Calculated properties

r2SCAN with HSE06 band edges predicts that Cr on Zn's site in Zn2TeS (Cm) (site 2a at 0 0 0, in the growth that favours it most) has a defect formation energy of the +2 charge state for EF at the valence band edge of 1.09 eV, a defect formation energy of the +1 charge state for EF at the valence band edge of 0.51 eV, a defect formation energy of the 0 charge state for EF at the valence band edge of 0.82 eV and a defect formation energy of the -1 charge state for EF at the valence band edge of 2.32 eV.

r2SCAN with HSE06 band edges predicts that carbon replacing oxygen in WLa2O6 (Pmn21) (site 4b at 0.24 0.8 0.23) has a N_unpaired (q = +4) of 0.00, a N_unpaired (q = +2) of 0.00, a N_unpaired (q = +1) of 1, a N_unpaired (q = 0) of 0.00 and a N_unpaired (q = -2) of 0.00.

DFT-HSE06 predicts that a silicon–boron defect pair (Si(N)–B(Si)) in beta-silicon nitride (remark: B_Si–Si_N(-2) can rearrange into a lower defect; B_Si–Si_N can rearrange into a lower defect) has a binding energy for B(Si)^{-} + Si(N)^{-} ⇌ (B(Si)–Si(N))^{2-} (positive means attraction) of 0.21 eV.

DFT-r2SCAN predicts that InIrFeTi(110) surface (F-43m) (outermost layer InIrFeTi, subsurface InIrFeTi) has a work function Φ of 4.5 eV.

DFT-r2SCAN predicts that the (100) surface of TiGe2O6 (C2/c) (ending in O over Ti, from the bulk band edges) has a valence band maximum below the vacuum level of 8.5 eV.

DFT-r2SCAN gives a (100)-oriented surface of diruthenium phosphide (Ru2P) (Pnma) (outermost layer Ru, subsurface 2 P) a work function Φ of 4.5 eV.

r2SCAN with HSE06 band edges predicts that aluminum replacing silicon in moganite (silica) (site 8f at 0.17 0.25 0.15) (remark: further charges may be stable) has a (0/−) charge transition level above the VBM of 2.55 eV and a (0/−) charge transition level below the CBM of 5.23 eV.

DFT-HSE06 gives C on Al's site next to interstitial O in α-Al2O3 (R-3c) (remark: some electrons of C_Al–O_i(-5) may be the host's own; C_Al–O_i(-5) may not be converged) a (3−/5−) charge transition level above the VBM of 7.39 eV and a (3−/5−) charge transition level below the CBM of 0.71 eV.

r2SCAN with HSE06 band edges predicts that a hydrogen interstitial defect in Tb3ONSe2 (C2/m) (in the growth that favours it most) has a defect formation energy at mid-gap of 0.54 eV.

DFT-r2SCAN predicts that ordered Ga0.75Al0.25P(110) surface (I-42m) (outermost layer Ga2P2, subsurface GaAlP2, from the bulk band edges) has a CBM depth below vacuum of 3.8 eV.

DFT-r2SCAN predicts that a neutral vacancy on the sulfur sublattice in Sc2SiS (Cmcm) (S-rich) has a formation energy E_f of 4.5 eV.

DFT-HSE06 predicts that a (11-20)-oriented surface of pabstite (SnBaSi3O9) (outermost layer a half-occupied layer of Si2O4, subsurface O, from the bulk band edges) has a valence band maximum below the vacuum level of 8.9 eV.

DD-RSH-CAM gives Pb on Bi's site in Bi2O2Se (C2/c) a (+/−) charge transition level above the VBM of 0.91 eV and a (+/−) charge transition level below the CBM of 0.73 eV.

DFT-r2SCAN predicts that the (100) surface of HgZn2S3 (Fdd2) (ending in S over HgZn2S, from the bulk band edges) has a CBM depth below vacuum of 4.6 eV.

DFT-r2SCAN predicts that a (0001)-oriented surface of aluminum selenate (Al2(SeO4)3) (R-3) (outermost layer Al, subsurface 3 O and 3 O, from the bulk band edges) has a CBM depth below vacuum of 5.1 eV.

DFT-r2SCAN predicts that A15 AuZr3(110) surface (Pm-3n) (outermost layer a half-occupied layer of Au, subsurface Zr) has a mean tensile surface stress (τ11 + τ22)/2 of 1.8 N/m.